DFT results

## CdSbP in C2
r2SCAN and r2SCAN+rVV10 results
electronic part of the relative permittivity (εel): 15.7
ionic dielectric constant ε_ion: 5.72
n: 3.96
birefringence: 0.813
normal-incidence reflectance below the band gap: 0.356
electronic polarizability: 15.6 Å³ per formula unit

## ZnMoN2 in P63mc
HSE06 results
electronic part of the relative permittivity (εel): 12.0
n: 3.46
birefringence: 0.678
normal-incidence reflectance below the band gap: 0.304
electronic polarizability: 7.87 Å³ per formula unit

## Ba2CaSeO6 in Fm-3m
HSE06 results
electronic part of the relative permittivity (εel): 3.70
n: 1.92
birefringence: 0.000
normal-incidence reflectance below the band gap: 0.100
electronic polarizability: 15.6 Å³ per formula unit

## alpha-CoV2O6 in C2/m
HSE06 results
electronic part of the relative permittivity (εel): 5.04
n: 2.24
birefringence: 0.192
normal-incidence reflectance below the band gap: 0.147
electronic polarizability: 13.8 Å³ per formula unit